PET-OMat-S (machine-learned potential) predicts that TaAg₂Al₅ [I4/mmm] has a formation energy of -0.1 eV/atom.
r2SCAN gives NbNi4Pd2Zn [P-4m2] a calculated band gap of 0.0 eV.